Computed values

compound  symmetry  system  functional  remark  result
reaction Ru(EtCp)2(g) + 14 O2(g) → Ru(s) + 14 CO2(g) + 9 H2(g)  -  -  optB88-vdW//rev-vdW-DF2  this method missed its lab check, putting depositions too far uphill  ΔE_elec of reaction -54.68 eV; reaction Gibbs energy at 200 °C with all gaseous species at partial pressures of 1 bar -60.26 eV; reaction Gibbs energy at 300 °C with all gaseous species at partial pressures of 1 bar -61.16 eV; reaction Gibbs energy at 400 °C with all gaseous species at partial pressures of 1 bar -62.09 eV
dissociative electron attachment to gas-phase Rh(O)H₂ yielding O⁻ and RhH₂  -  -  B2GP-PLYP-D3(BJ)//ωB97X-D3(BJ)  not checked against measurements  reaction threshold energy from thermochemistry at 0 K 1.99 eV
Si dangling bond back-bonded to two O atoms and one Si atom near the SiO₂/Si₀.₇₅Ge₀.₂₅(110) interface (Si₀.₇₅Ge₀.₂₅ strained to Si)  -  within non-crystalline SiO₂, 1.4 Å from interface no. 1  HISS  one site in one model; shallow levels aren't counted  equilibrium trap charge state with the Fermi level at Ev of Si₀.₇₅Ge₀.₂₅ 1 e; stable charge state for the Fermi level at the Si₀.₇₅Ge₀.₂₅ conduction band minimum 0.00 e
clean 2×1 Si(001) with all top-layer sites occupied by germanium  -  reaction In (adatom) + Ge (top layer) → In (top layer) + Ge (adatom) (an adatom's exchange into the top layer), surface cell area 2.36 nm²  r2SCAN+rVV10  not checked against measurements; its electronic state is in doubt  forward reaction barrier, Ea,fwd 1.58 eV; reverse barrier 0.48 eV
CHCHCCCHO* fragmentation step giving CCCHO* + C₂H₂* on an Mo(321) slab  -  -  RPBE//rev-vdW-DF2  not checked against measurements  reaction energy with each species adsorbed separately -0.85 eV
Si_1 on clean GaN(101̄0)  -  -  transition-state theory on HSE06//r2SCAN+rVV10 with r2SCAN+rVV10's prefactor  the same calculation in r2SCAN+rVV10 missed its lab check on barriers; the adatom is metastable, as it's lower once it enters or rearranges the surface; the prefactor is assumed, and may be tenfold off  surface-diffusion hop rate per path, lowest-barrier direction, 25 °C 8200 s⁻¹; surface-diffusion hop rate per path, lowest-barrier direction, 100 °C 430000 s⁻¹; surface-diffusion hop rate per path, lowest-barrier direction, 250 °C 4e+07 s⁻¹; surface-diffusion hop rate per path, lowest-barrier direction, 400 °C 5e+08 s⁻¹
H_i defect in amorphous In-Ga oxide, cation ratio In:Ga = 1:2  -  S7 (180-atom structural model)  HISS  a learned potential made the glass; the activation energy is too high, to judge by measurements  macroscopic migration barrier, highest saddle on the easiest long-range path minus deepest-site energy, q = +1 1.50 eV
polar orthorhombic HfO₂  Pca2₁, #29  interstitial H, charge 0, spin 1/2, about C1 symmetry, nucleus: O with 1 H at 1.05 Å and 3 Hf at 2.12 to 2.32 Å, 1.05 Å from the atom with the most spin  r2SCAN on HSE06 geometries  this charge is never the stable one; the electron may be partly the host's own  quadrupolar coupling constant χ of oxygen-17 -5.45 MHz; Voronoi atomic spin population ρ 0.106 electrons
chlorine substituting for oxygen in amorphous InGaZnO₄  -  site-averaged value  HSE06 (relaxed in HSE06)  a learned potential made the glass; not checked against measurements; some of its traps are shallow in r2SCAN, and may ionise in a larger cell  transition level ε(1+/1−) measured down from the CBM -0.63 eV
m-ZrO₂  -  complex formed by a C dopant on an O site and a C dopant on an O site, charge -2, on the O site with 4 Zr at 2.15 to 2.27 Å and the O site with 3 Zr at 2.05 to 2.16 Å, atom: C with 1 C at 1.52 Å and 4 Zr at 2.14 to 2.73 Å, part of the defect  r2SCAN ΔSCF  such values missed their lab check; less sure, as charge may have moved towards the hole  C 1s XPS chemical shift vs. interstitial C (q = +4) -10.53 eV; core-hole screening contribution to the C 1s binding-energy shift with respect to the carbon interstitial with charge +4 -1.58 eV
Y–In pair (neutral atoms, isolated)  -  pair energy minus the sum of the isolated-atom energies, lowest state found  scalar-relativistic ωB97M-V  not checked against measurements  two-body interaction energy at 0.3 Å separation 11224.1 eV; two-body interaction energy at 0.35 Å separation 7704.5 eV; two-body interaction energy at 0.4 Å separation 5353.2 eV; two-body interaction energy at 0.45 Å separation 3789.9 eV; two-body interaction energy at 0.5 Å separation 2776.1 eV; two-body interaction energy at 0.6 Å separation 1599.9 eV
AlMe2Cl adsorbed on hydroxylated anatase TiO2(001), with 4.7 terminal OH per nm²  -  coverage 0.78 per nm², intact  HSE06-D3//r2SCAN+rVV10  not checked against measurements; the real surface's reconstruction is left out; counts from the monomer, though the vapour can be largely dimers; at best metastable, as a reacted form is lower in r2SCAN+rVV10  adsorption energy E_ads (negative = exothermic) -1.79 eV